First-principles data

| compound | symmetry | case | theory | remark | result |
|---|---|---|---|---|---|
| isolated Li⁰–Xe⁰ atom pair | - | Φ = V/V_C, with V_C the bare-nucleus Coulomb repulsion, lowest electronic state found | scalar-relativistic r2SCAN | not checked against measurements | screening function (1.4 Å apart) 0.00772; screening function (1.5 Å apart) 0.00594; screening function (1.6 Å apart) 0.00452; screening function (1.8 Å apart) 0.00257; screening function (2 Å apart) 0.00144; screening function (2.2 Å apart) 0.000815 |
| V_O filled by two H in amorphous Ga-Zn-O, Ga:Zn = 1:1 | - | - | HSE06 (relaxed in HSE06) | a learned potential made the glass; not checked against measurements | standard deviation over sites of the reaction energy per H of filling the vacancy from H2 gas (charge 0 when empty and 0 when filled, Fermi level at the conduction band minimum) 0.27 eV; standard deviation over sites of the reaction energy per H of filling the vacancy from H2 gas (charge +2 when empty and 0 when filled, Fermi level at the conduction band minimum) 0.31 eV |
| second intermediate in the aqueous cleavage of the Ge-O bond of Ge(OH)3-OGeH3 (a cluster model of GeO2) by H2O2 (keeping its O-O bond) | - | 3 further explicit waters, etchant at 1 mol/L, associative path; at this point: adduct | B3LYP-D4/C-PCM | - | Ge-O distance (bond to the leaving group) 1.874 Å |
| amorphous HfO2 and amorphous SiO2 between TiN(001) electrodes with 1.7 more O per nm² | - | mean line of the regular O atoms 3 to 5.5 Å from the metal in the amorphous SiO2 in a stack | LAK ΔSCF on r2SCAN geometries | one small model of the interface; the shift's zero is unsure by a few tenths of an eV; includes this model's interface dipole | core-level O 1s binding-energy shift (relative to the mean line 3 to 5.5 Å from the metal in the amorphous HfO2) 1.36 eV |
| diamond cubic Si | Fd-3m | C_i-Ge_Si, charge -1, Cs symmetry, local vibrational mode: the 2nd highest of 2 | r²SCAN | - | share of the mode's kinetic energy (on the defect's C) 0.74; share of the mode's kinetic energy (on a Si 1.76 Å from the defect's C) 0.20; share of the mode's kinetic energy (on a Si 1.80 Å from the defect's C) 0.05; angle of the motion from a ⟨100⟩ direction (for the defect's C) 23 degrees |
| gas-phase dissociation Ga(O2CH)2⁻ (rearranged) → Ga(O2CH)⁻ (rearranged) + O2CH | - | - | ωB97M-V//ωB97X-D3(BJ) | not checked against measurements | dissociation energy at 0 K 4.95 eV |
| the gas-phase reaction Al(iPr-amd)I2 → Al(CH3)I2 + CH3CH(CH3)NC(CH3)NCHCH3 | - | iPr-amd: N,N'-diisopropylacetamidinate | transition-state theory on ωB97M(2)//PBE0-D3(BJ) with Lindemann falloff | the same calculation in ωB97M-V missed its lab check on main-group rates; the saddle lies below the separated products; a bond opens before this saddle, over an unknown barrier | log10 of an upper bound on the rate constant in s⁻¹ (300 °C, in 100 Pa of N2) -12.2 |
| gaseous GeMe3(acac) | - | name: (acetylacetonato)trimethylgermane | ωB97M-V//ωB97X-D3(BJ) | not checked against measurements; the ion is at best metastable | adiabatic electron affinity -0.02 eV; anion vertical detachment energy 0.56 eV |